First-principles data

We ran DFT-r2SCAN on tetragonal GaIr₃W₂ (P4/mmm, #123) and found that its permittivity at 633 nm (ε1) is 7.7 and its permittivity at 633 nm (ε2) is 30.

When monoclinic Mo₂VKO₈ (C2/c, #15) is calculated with r2SCAN+U shifted to the HSE06 gap, the refractive index at long wavelengths is 1.94, the electronic permittivity is 3.75, the refractive index at 589 nm is 2.03, the birefringence at long wavelengths is 0.047, the birefringence at 589 nm is 0.108 and the onset of direct absorption at 1 per μm is 2.64 eV.

When monoclinic FeBaGe₂ (C2/m, #12) is calculated with DFT-r2SCAN, the electrons per atom (filled shells, Ge 4p) is 3.3 and the band centre from the Fermi level (filled shells, Ge 4p) is -2.31 eV.

When Pt3CrO8 (P63mc) is calculated with DFT-r2SCAN, the log moment slope with log volume is 1.50 and the hydrostatic bulk modulus is 136 GPa.

We ran DFT-r2SCAN on tetragonal Sn₄PtNi₃Sr₂ (P4̄m2, #115) and found that its field gradient Vzz (Sr) is 0.70 ×10²¹ V/m², its field gradient's asymmetry (Sr) is 0.81, its quadrupole coupling size (Sr) is 5.14 MHz and its highest NQR line (Sr) is 0.809 MHz.

When tetragonal MnTlBr₂Cl (P4/mmm, #123) is calculated with r2SCAN+U+rVV10, the electron density of states mass is 0.35 m_e, the effective density of conduction states at 300 K is 5.3e+18 per cm³, the distance to the next conduction band of its spin is 0.46 eV, the hole mass is 1.7 m_e, the hole density of states mass is 6.3 m_e and the effective density of valence states at 300 K is 4e+20 per cm³.

We ran DFT-r2SCAN on tetragonal Ga₄PdSr₂Ge₃ (P4̄m2, #115) and found that its energy of formation is -0.46 eV per atom.

When Co2NiPdAl4 (R-3m) is calculated with DFT-r2SCAN, the interband ε2 (3 eV) is 12 and the interband ε2 (5 eV) is 7.8.

When hexagonal In₃PtRh₂Mg₃ (P6̄2m, #189) is calculated with DFT-r2SCAN, the nearest neighbours (Mg–Pt) is 2.65 Å, the nearest neighbours (Mg–Rh) is 2.76 Å and the nearest neighbours (Rh–In) is 2.85 Å.

We ran DFT-r2SCAN on tetragonal AgCo₂Hf₂ (P4/mbm, #127) and found that its largest spin moment within a sphere is 1.23 μB, its mean spin splitting in the top 1 eV of filled states is 0.069 eV, its mean spin splitting in the bottom 1 eV of empty states is 0.067 eV, its largest spin polarisation of a current is 35 % and its best other order less best altermagnet is 14 meV per magnetic atom.

We ran DFT-HSE06 on monoclinic AgTaP₂O₈ (C2/m, #12) and found that its calculated least direct gap is 3.91 eV, its calculated band gap with spin-orbit coupling is 3.75 eV and its calculated least direct gap with spin-orbit coupling is 3.80 eV.

We ran DFT-r2SCAN on orthorhombic Al₃La₂Si (Pmm2, #25) and found that its reflectance (450 nm) is 45 %, its reflectance (550 nm) is 46 %, its reflectance (633 nm) is 52 % and its reflectance (650 nm) is 54 %.